DFT results

We ran r2SCAN+D4 on monoclinic Ti4CCl4 in P2/m and found that its density is 3.68 g/cm³, its energy above competing phases is 75 meV/atom and its states at Fermi level is 0.35 per eV per atom.